Computed values

formula & space group & system & functional & result \\
\hline
GeHfSi3Ti & C2, monoclinic & shear strain of +1.5% between the [001] and [010] directions & DFT-LDA & mean distance to the nearest neighbour 2.576 Å; shortest distance from Si to its first shell of neighbours 2.555 Å; longest distance from Si to its first shell of neighbours 3.320 Å \\
TlBPAs & R3m & -3% biaxial strain in the (11-20) plane, other dimensions held & DFT (PBEsol) & mean distance to the nearest neighbour 2.106 Å; shortest distance from As to its first shell of neighbours 2.178 Å; longest distance from As to its first shell of neighbours 2.224 Å \\
BrCl2CsGe & P4/mmm, tetragonal & constrained to the CsSnBrCl2 lattice & DFT (PBEsol) & mean distance to the nearest neighbour 3.007 Å; mean distance from the Ge site to its 6 nearest neighbours 2.800 Å \\
Fe3Ni8Pt & Pmmm, orthorhombic & (100) plane strained biaxially by +3%, remaining dimensions unchanged & DFT (PBEsol) & mean distance to the nearest neighbour 2.510 Å; shortest distance from Ni to its first shell of neighbours 2.502 Å; longest distance from Ni to its first shell of neighbours 2.638 Å \\
potassium tungstate & C2/m, monoclinic & (001) plane strained biaxially by +1.6%, remaining dimensions unchanged & DFT (PBEsol) & mean distance to the nearest neighbour 2.038 Å; shortest distance from O to its first shell of neighbours 1.786 Å; longest distance from O to its first shell of neighbours 1.787 Å \\
YAsSe2Te & - & sheet & DFT (PBEsol) & mean distance to the nearest neighbour 2.774 Å; height between the outermost atoms 6.524 Å; lattice constant a 4.012 Å; mean distance from the Y site to its 6 nearest neighbours 2.847 Å \\
C2SiTi & P6_3mc, hexagonal & (11-20) plane strained biaxially by +1.6%, remaining dimensions unchanged & DFT (PBE) & mean distance to the nearest neighbour 1.960 Å; shortest distance from Si to its first shell of neighbours 1.938 Å; longest distance from Si to its first shell of neighbours 1.959 Å \\
In3NSb2 & P3m1 & on the lattice of In3NAs2 & DFT (r2SCAN) & mean distance to the nearest neighbour 2.401 Å; mean distance from the Sb site to its 4 nearest neighbours 2.635 Å \\
beta-MgPd3 & Pm-3m & - & DFT (PBEsol) & mean distance to the nearest neighbour 2.764 Å; lattice constant a 3.908 Å; mean distance from the Pd site to its 12 nearest neighbours 2.764 Å \\
CV2 & P-3m1, trigonal & (0001) plane strained biaxially by +2.25%, remaining dimensions unchanged & DFT (PBEsol) & mean distance to the nearest neighbour 2.027 Å; shortest distance from C to its first shell of neighbours 2.027 Å; longest distance from C to its first shell of neighbours 2.027 Å \\
yttrium fluoride & Fm-3m, cubic & constrained to the BiF3 lattice & DFT (PBE) & mean distance to the nearest neighbour 2.503 Å; mean distance from the Y site to its 8 nearest neighbours 2.503 Å \\
BiS3Sb & - & freestanding sheet & DFT (PBE) & mean distance to the nearest neighbour 2.755 Å; height between the outermost atoms 6.579 Å; lattice constant a 3.987 Å; mean distance from the S site to its first shell of neighbours 2.834 Å \\
Ag3Zn2Zr3 & Pmm2, orthorhombic & constrained to the Zr3Ag3Hg2 lattice & DFT (PBEsol) & mean distance to the nearest neighbour 2.903 Å; mean distance from the Zn site to its 12 nearest neighbours 3.011 Å \\
HfO6RuSr2 & P4/mcc, tetragonal & (001) plane strained biaxially by +2.4%, remaining dimensions unchanged & DFT (PBE) & mean distance to the nearest neighbour 2.177 Å; shortest distance from Ru to its first shell of neighbours 2.040 Å; longest distance from Ru to its first shell of neighbours 2.047 Å \\
SnBi2Se2Te2 & - & sheet & rVV10 & mean distance to the nearest neighbour 3.023 Å; height between the outermost atoms 11.39 Å; lattice constant a 4.324 Å; mean distance from the Bi site to its 6 nearest neighbours 3.114 Å \\
Sr2MnCoO6 & P4/mmm & +3.6% shear strain between [100] and [001] & DFT (PBE) & mean distance to the nearest neighbour 2.061 Å; shortest distance from Co to its first shell of neighbours 1.902 Å; longest distance from Co to its first shell of neighbours 1.992 Å \\